Simulation summary

Crystal  Case  Theory  Remark  Bond length between adsorbate F and surface Si [Å]  Height h above the top non-H atom of the adsorbate-free slab [Å]
Si(100)-(2×1), with one H on each dimer atom  F atom (bonded to Si of the surface; one of 2 alike) of reacted NF3 (split into FN (on Si) and 2 × F (on Si)), coverage 0.85 per nm²  r2SCAN+rVV10  other products may be lower  1.59  2.5